Simulation summary

Q: What does r²SCAN give for HfTaN (space group P3m1)?
A: The Drude plasma energy ħΩ_p is 3.59 eV, the rms band velocity at the Fermi level is 5.88 ×10⁵ m/s, the product of resistivity and mean free path is 24.0 ×10⁻¹⁶ Ω m², the minimum plasma frequency is 3.29 eV, the ħω_p (max) is 4.12 eV and the ρλ product along the best axis is 19.8 ×10⁻¹⁶ Ω m².

Q: What does r²SCAN+rVV10 give for Ba2RuPtP (space group P4/nmm)?
A: The Drude plasma energy ħΩ_p is 2.34 eV, the rms band velocity at the Fermi level is 3.74 ×10⁵ m/s, the product of resistivity and mean free path is 36.5 ×10⁻¹⁶ Ω m², the minimum plasma frequency is 1.14 eV, the ħω_p (max) is 2.75 eV and the ρλ product along the best axis is 27.1 ×10⁻¹⁶ Ω m².

Task: estimate the r²SCAN result for Ca2Ag5Ga2 (space group P4/mmm).
Answer: Drude plasma energy ħΩ_p 5.82 eV, rms band velocity at the Fermi level 7.77 ×10⁵ m/s, product of resistivity and mean free path 12.0 ×10⁻¹⁶ Ω m², minimum plasma frequency 4.66 eV, ħω_p (max) 6.33 eV and ρλ product along the best axis 10.4 ×10⁻¹⁶ Ω m²

Q: What does r²SCAN give for ZnTiZr₂C (space group No. 123)?
A: The Drude plasma energy ħΩ_p is 1.61 eV, the rms band velocity at the Fermi level is 2.31 ×10⁵ m/s, the product of resistivity and mean free path is 51.0 ×10⁻¹⁶ Ω m², the minimum plasma frequency is 1.29 eV, the ħω_p (max) is 1.75 eV and the ρλ product along the best axis is 47.3 ×10⁻¹⁶ Ω m².

Task: estimate the r²SCAN result for Rh₆Cr₅Si (space group No. 71).
Answer: Drude plasma energy ħΩ_p 2.67 eV, rms band velocity at the Fermi level 2.33 ×10⁵ m/s, product of resistivity and mean free path 17.4 ×10⁻¹⁶ Ω m², minimum plasma frequency 1.84 eV, ħω_p (max) 3.12 eV and ρλ product along the best axis 13.2 ×10⁻¹⁶ Ω m²

Q: What does r²SCAN give for Ni₂Ho₅Sb (space group No. 140)?
A: The Drude plasma energy ħΩ_p is 2.12 eV, the rms band velocity at the Fermi level is 2.29 ×10⁵ m/s, the product of resistivity and mean free path is 27.4 ×10⁻¹⁶ Ω m², the minimum plasma frequency is 2.06 eV, the ħω_p (max) is 2.23 eV and the ρλ product along the best axis is 26.4 ×10⁻¹⁶ Ω m².

Task: estimate the r²SCAN result for Ir₃EuGe₇ (space group No. 167).
Answer: Drude plasma energy ħΩ_p 1.81 eV, rms band velocity at the Fermi level 2.42 ×10⁵ m/s, product of resistivity and mean free path 54.0 ×10⁻¹⁶ Ω m², minimum plasma frequency 1.77 eV, ħω_p (max) 1.83 eV and ρλ product along the best axis 46.1 ×10⁻¹⁶ Ω m²

Task: estimate the r²SCAN+rVV10 result for Y₄Sb₃ (space group No. 220).
Answer: Drude plasma energy ħΩ_p 1.43 eV, rms band velocity at the Fermi level 1.91 ×10⁵ m/s, product of resistivity and mean free path 51.3 ×10⁻¹⁶ Ω m² and spin polarization of the current 28 %